DFT results

[DFT-PBEsol] PbGe₃Se₃Te (space group Cm, monoclinic): a-axis length = 7.045 Å, b = 4.064 Å, c lattice constant = 13.87 Å, ρ_calc = 6.700 g/cm3, average distance from each atom to its closest neighbor = 2.786 Å, average bond length from Pb to its 3 closest atoms = 2.908 Å
[PBEsol+DMFT] chromium diarsenide (CrAs₂) (space group Cmc2₁, orthorhombic): largest local d moment surviving at long times in the paramagnet = 0.474 μ_B, max. d-shell μ_inst = 2.029 μ_B, effective mass enhancement = 1.540
[DFT-PBEsol] D019 Ni₃In, arsenic atom occupying an indium lattice site, 1 in 6: spin polarization ratio near the Fermi energy = -2.84 %, largest single-site spin moment (m_max) = 0.033 μ_B
[PET-OMat-S (machine-learned potential)] SrZnIn₂Sn (space group I4mm, tetragonal) (remark: without LO-TO splitting): top zone-centre optical mode = 182 1/cm
[HISS+SOC] InAlPSb (010) surface (space group Cc, monoclinic), 8.5 Å film: E_vac − E_VBM = 5.62 eV
[PBEsol+DMFT] Ni3Ti-type TiPt₃: largest local d moment surviving at long times in the paramagnet = 0.076 μ_B, max. d-shell μ_inst = 1.556 μ_B
[DFT (LDA)] Au₄AlP₁₀ (space group R3m, rhombohedral): density of states N(E) averaged over approximately EF ± 0.4 eV = 0.233 states/eV per atom
[DFT-HSE06] Pb₂CdSTe₂ (space group P3̄m1, trigonal): theoretical energy band gap = 0.74 eV